DFT results

We ran ωB97M(2)//PBE0-D3(BJ) on the gas-phase reaction SiH3(OH) → SiH2 + H2O (remark: not checked against measurements) and found that its enthalpy of reaction at 298 K is 308.6 kJ mol⁻¹.
When the gas-phase reaction W(NEtMe)5 → WH(NEtMe)4 + MeN=CHMe is calculated with ωB97M(2)//PBE0-D3(BJ) (remark: not checked against measurements), the enthalpy of reaction at 298 K is 109.2 kJ mol⁻¹.
We ran CCSD(T)//PBE0-D3(BJ) on the gas-phase reaction CH3N(CH3)CHO → CH3N(CH2)CHO + H (remark: not checked against measurements) and found that its enthalpy of reaction at 298 K is 391.4 kJ mol⁻¹.
We ran r2SCAN-D4//ωB97X-D3(BJ) on the gas-phase abstraction reaction of O atoms with AlH(CH3)2 to give Al(CH3)2 and OH and found that its ΔH_rxn at 298 K is -93.9 kJ mol⁻¹.